hydroxyl-terminated monoclinic HfO2(-111) with 2.3 terminal and 2.3 bridged OH per nm², band of the symmetric Hf-O stretch of OH bonded to two Hf (mixed with the symmetric Hf-O stretch of O bonded to two Hf; skeletal bend at Hf bonded to two Cl and three O; one mode per cell) at the reacting site before the step (O)2HfCl2* + H2O → (O)2HfCl(OH)* + HCl (earlier: HfCl4 binds at O-H and loses Cl as HCl, then the grafted group loses Cl as HCl to another O-H), 1.3 nm² cell by rev-vdW-DF2 (remark: such values missed their lab check in r2SCAN+rVV10; less sure, as it couples to atoms that were held) -> harmonic wavenumber 462 cm-1
α-cristobalite SiO2(101) with 4.9 Q³ silanols/nm², surface O atom (bonded to H and Si, and to Hf of the adsorbate; level with the adsorbate-free surface's top heavy atom) beside the adsorbed product of the step Hf-O-H* + ZrCl4 → Hf-O-ZrCl3* + HCl (earlier: HfCl4 binds at O-H and loses Cl as HCl, then H2O replaces the grafted group's Cl with OH, releasing HCl (three times)), coverage 0.61 per nm² by PBEsol ΔSCF on r2SCAN+rVV10 geometries (remark: its lab check passed, but had no case like this; the product may have lower forms) -> core-level O 1s binding energy (from the vacuum level of the adsorbate-free surface, calibrated to one measured line) 539.72 eV, core-level O 1s binding-energy shift (relative to the substrate's own line) 1.78 eV
zircon-type HfSiO4, H_{i}-H_{i} complex, charge -1, spin 1/2, about C2 symmetry, nucleus: Hf with 8 O at 2.11 to 2.31 Å, 3.1 Å from the atom with the most spin, mean of 2 alike by r2SCAN on HSE06 geometries (remark: this charge is never the stable one; the isotropic part lacks core polarization) -> isotropic ¹⁷⁷Hf hyperfine coupling a 6.87 MHz, axial ¹⁷⁷Hf hyperfine coupling b (A∥ = a + 2b) 0.28 MHz
bond cleavage in gaseous MoH2F4⁻ yielding MoHF4⁻ and a neutral H atom by ωB97M-V//ωB97X-D3(BJ) (remark: not checked against measurements) -> dissociation energy at 0 K 1.71 eV
α-Al2O3 in R-3c, point defect Au_{i}, net spin 0 μB at charge +3 and 1 μB at charge +2, in a metastable form at charge +2 by HISS (remark: the same atoms are lower as another defect; such values missed their lab check) -> vertical emission energy if radiative (electron capture at charge +3) 3.95 eV, vertical photoionization energy (electron release from charge +2) 8.09 eV, vertical emission energy if radiative (hole capture at charge +2) 1.36 eV, vertical photoionization energy (hole release from charge +3) 5.49 eV
outward diffusion of N at the Ir(111) surface, 1.7 N atoms/nm², from its most stable site up to 2.15 Å deep to that on the surface by rev-vdW-DF2 -> overall barrier (without zero-point energy) 0.13 eV, zero-point correction to the barrier -0.03 eV, rate prefactor (300 °C) 8.6e+12 s⁻¹
XeF2 on bare θ-TaN(0001) with an Ta outermost layer, coverage 1.12 per nm², reacted: split into Xe (on Ta) and 2 × F (on Ta), 2 Xe-F bonds opened by rev-vdW-DF2 (remark: the surface is metastable, as it has a lower form) -> shortest bond from adsorbate F to surface Ta 2.20 Å
an isolated pair of neutral Pd and Lu atoms, lowest electronic state found, positive if the Lu end is positive by scalar-relativistic r2SCAN -> dipole moment (0.8 Å apart) 4.08 D, dipole moment (0.9 Å apart) 3.99 D, dipole moment (1 Å apart) 3.83 D, dipole moment (1.1 Å apart) 3.72 D, dipole moment (1.2 Å apart) 3.46 D, dipole moment (1.3 Å apart) 3.09 D